DFT results

| Formula | Symmetry | System | Method | Remark | Result |
|---|---|---|---|---|---|
| cyclo[CH(SiH)CHCHCHCH]/tetragonal MoSi2(112) (Si-terminated) | - | - | rev-vdW-DF2 | the surface itself rearranges | shortest bond from adsorbate Si to surface Si 2.35 Å; shortest bond from adsorbate Si to surface Mo 2.60 Å; shortest bond from adsorbate C to surface Si 1.95 Å; Si-H bond length within the adsorbate 1.51 Å; Si-C bond length within the adsorbate 1.95 Å; longest C-C bond length within the adsorbate 1.56 Å |
| α-Al2O3 | R-3c | Ga on Al's site, charge -1, spin 1/2, about C3 symmetry, nucleus: O with 4 Al at 1.86 to 1.99 Å, 3.2 Å from the atom with the most spin, mean of 3 alike | DD-PBE0 on HSE06 geometries | this charge is never the stable one | isotropic ¹⁷O hyperfine coupling a -7.46 MHz; axial ¹⁷O hyperfine coupling b (A∥ = a + 2b) -0.62 MHz; quadrupole coupling eQVzz/h of ¹⁷O 2.30 MHz; net spin on the atom (in its Voronoi cell) 0.008 electrons |
| single Ru adatom on the Ir(111) surface | - | - | transition-state theory on RPBE with r2SCAN+rVV10's prefactor | the same calculation in r2SCAN+rVV10 missed its lab check on barriers; functionals disagree on its spin | rate per path of hopping in the easiest direction (25 °C) 4.5e+07 s⁻¹; rate per path of hopping in the easiest direction (100 °C) 4e+08 s⁻¹; rate per path of hopping in the easiest direction (250 °C) 4.7e+09 s⁻¹; rate per path of hopping in the easiest direction (400 °C) 1.9e+10 s⁻¹ |
| reaction Ni(iPr-dad)2(g) + 1/3 Si3H8(g) → NiSi(s) + 10/3 CH3CHCH2(g) + 2 CH3CN(g) + 2 HCN(g) + 10/3 H2(g) | - | iPr-dad: 1,4-diisopropyl-1,4-diazabutadiene | optB88-vdW//rev-vdW-DF2 | this method missed its lab check, putting depositions too far uphill | electronic reaction energy 5.62 eV; reaction free energy with each gas at 1 bar (200 °C) -2.57 eV; reaction free energy with each gas at 1 bar (300 °C) -4.05 eV; reaction free energy with each gas at 1 bar (400 °C) -5.53 eV |
| amorphous InGaZnO4 surface at a coverage of 6.9 OH per nm² | - | C atom (in C3H8AlO2; bonded to H, O and 2 C) of the adsorbed product of the step O-AlMe(OiPr)* + H2O → O-Al(OH)(OiPr)* + CH4 (earlier: AlMe2(OiPr) monomer binds at O-H and loses Me as CH4), surface coverage 0.86 nm⁻² | r2SCAN ΔSCF on r2SCAN+rVV10 geometries | its lab check passed, but had no case like this; one small patch, and a learned potential made the glass; the surface is metastable, as it has a lower form; the product may have lower forms | core-level C 1s binding energy (from the vacuum level of the adsorbate-free surface, calibrated to one measured line) 291.46 eV |
| F impurity at the (11-22) symmetric tilt boundary with [1-100] tilt axis in hexagonal close-packed Ru | - | Ru-site substitution at the loosest site, GB area per solute 0.95 nm² | r2SCAN | this method missed its lab check | segregation energy from a substitutional site in bulk Ru (negative if bound) -0.38 eV |
| O at the Ir(111)/TiN(111) coincidence interface with Ti-terminated TiN | - | areal solute density 1/1.02 nm⁻², commensurate 16:13 surface cells, θ = 13.9°, ε(TiN) = 0.8%, 0.8% | RPBE | the same calculation in r2SCAN missed its lab check; an idealized interface, with no sites tried inside the TiN; the conductor would break within itself first | Rice-Wang change in the work of separation per solute atom (negative if embrittling) (solute on the TiN fracture surface) -4.27 eV |
| a-In-Ga-O (cation ratio In:Ga = 1:1) | - | O atom (bonded to 3 In at 2.09 to 2.13 Å), pristine structure from quench run 3 | LAK on r2SCAN geometries | such values missed their lab check; a learned potential made the glass | quadrupole coupling C_Q of ¹⁷O 3.81 MHz |
| SiC | P63mc | Ga on Si's site at the C core of the basal 90° Shockley partial, 4H polytype, Burgers vector 1/3⟨1-100⟩, line along ⟨11-20⟩, glide plane (0001), core structure: glide set, with the double-period reconstruction, one defect per 12.3 Å of line | dielectric-dependent r2SCAN hybrid on r2SCAN geometries | the same calculation in r2SCAN missed its lab check in Si | binding energy to the dislocation (positive if they attract, charge -1) 0.52 eV |
| dissociative electron attachment to gas-phase PH2(vinyl) yielding PH2⁻ and neutral C2H3 | - | - | B2GP-PLYP-D3(BJ)//ωB97X-D3(BJ) | not checked against measurements | thermochemical threshold energy at 0 K 2.29 eV |
| bare Co(0001) slab | - | tetrakis(dimethylamido)hafnium adsorbed on a full inhibitor layer of 3-hexyne (bound by hexyne → C6H9* + ½ H2; 3.4 per nm²), supercell area of 1.47 nm² | optB88-vdW//r2SCAN+rVV10 | not checked against measurements | molecular adsorption energy (negative if bound) -0.96 eV |
| amorphous sp²-BN | - | one H2 molecule, most favorable site in one cell, center to nearest glass atom 2.88 Å before insertion, shortest contact after insertion 2.68 Å for H–N | r2SCAN on r2SCAN+rVV10 geometries | not checked against measurements; the glass is a bond-switching model; for the intact gas, which may also react with the glass | solution energy (from the free gas, negative if bound) -0.01 eV |
| monoclinic HfO2 | P21/c | F on O's site next to F on O's site, charge -2, on the O site with 3 Hf at 2.04 to 2.14 Å, atom: F with 3 Hf at 2.16 to 2.80 Å, 1 F at 2.29 Å and 4 O at 2.43 to 2.74 Å, part of the defect | r2SCAN ΔSCF | such values missed their lab check, which had only other elements | core-level F 1s binding-energy shift (relative to F on O's site at charge +1) -1.74 eV; initial-state part of the F 1s shift (relative to F on O's site at charge +1) -1.55 eV; final-state (screening) part of the F 1s shift (relative to F on O's site at charge +1) -0.19 eV |
| gaseous IrMeF3 | - | name: trifluoro(methyl)iridium | binary-encounter-Bethe (BEB) theory on Hartree-Fock orbitals with an ωB97M-V threshold | not checked against measurements; Hartree-Fock's electronic state may differ from DFT's; a ground state's spin is unsure | total electron-impact ionization cross section at 12 eV 0.0369 Å²; total electron-impact ionization cross section at 15 eV 0.218 Å²; total electron-impact ionization cross section at 20 eV 1.41 Å²; total electron-impact ionization cross section at 30 eV 4.45 Å²; total electron-impact ionization cross section at 50 eV 7.67 Å²; total electron-impact ionization cross section at 70 eV 8.93 Å² |
| In-Ga-Zn oxide (amorphous, 1:1:2 metal atomic ratio) | - | O vacancy (charge +1; the missing O was bonded to 2 Ga and 1 Zn; nearest metals Ga at 1.5 Å, Ga at 1.8 Å, Zn at 2.0 Å, In at 3.2 Å and Zn at 3.2 Å) | HSE06 on r2SCAN geometries | not checked against measurements; a learned potential made the glass; the structure isn't a minimum in HSE06; this form is never the stable one in HSE06 | standard deviation of the whole ESR pattern from In, Ga and H hyperfine splittings 50.6 mT; standard deviation of the whole ESR pattern from In, Ga and H hyperfine splittings (without the nucleus that adds most) 17.2 mT; participation ratio of the spin (as a share of a cell of about 160 atoms) 0.050 |
| diamond-cubic Ge | - | complex of the vacancy and an interstitial hydrogen atom, experimental lattice constants, q = -1 | r2SCAN | such values missed their lab check; the ground state's spin is unsure; one k-point can split like atoms by about 0.3 eV | initial-state Ge 2p binding-energy shift from the perfect crystal (mean over 2 atoms 3.9 Å from the defect's centre) -0.39 eV; initial-state Ge 2p binding-energy shift from the perfect crystal (mean over 2 atoms 4.0 Å from the defect's centre) -0.30 eV; initial-state Ge 2p binding-energy shift from the perfect crystal (one atom 4.3 Å from the defect's centre) -0.48 eV; initial-state Ge 2p binding-energy shift from the perfect crystal (one atom 4.4 Å from the defect's centre) -0.31 eV; initial-state Ge 2p binding-energy shift from the perfect crystal (one atom 5.3 Å from the defect's centre) -0.31 eV |